Q: What does DFT-HSE06 give for CrB-type YGe (space group No. 63) (-2.4% uniaxial strain along [100]) (remark: without LO-TO splitting)?
A: The highest Γ-point phonon frequency is 215 cm⁻¹.

Q: What does DFT-r2SCAN give for Sn2La4Ca2CN (space group No. 139) (remark: without LO-TO splitting)?
A: The highest Γ-point phonon frequency is 403 cm⁻¹.

Task: estimate the PET-MAD-S 1.6 (machine-learned potential) result for CdAg4 (space group No. 71) (remark: without LO-TO splitting).
Answer: highest Γ-point phonon frequency 142 cm⁻¹

Task: estimate the MACE-MPA-0 (machine-learned potential) result for Pb3HgS3Se (space group No. 160) (remark: without LO-TO splitting).
Answer: highest Γ-point phonon frequency 239 cm⁻¹